Computed values

Formula	System	Method	Result
m-HfO₂	Irᵢ center, charge +2, spin 1/2, about Ci symmetry, nucleus: Hf with 7 O at 2.04 to 2.26 Å, 3.78 Å from the atom with the most spin, mean of 2 alike	HSE06	net spin on the atom (in its Voronoi cell) -0.001 electrons; net d spin on the atom (in its PAW sphere) -0.001 electrons
polar orthorhombic (Pca21) Hf₀.₅Zr₀.₅O₂ with Y on 12.5% of the cation sites and F on 6.25% of the anion sites	zero stress, one Hf₁₄Zr₁₄Y₄O₆₀F₄ special quasirandom structure (SQS)	r2SCAN+rVV10	effective coordination number of Y 6.9; mean bond length of Y 2.258 Å; effective coordination number of Hf 6.7; mean bond length of Hf 2.132 Å; effective coordination number of Zr 6.6; mean bond length of Zr 2.145 Å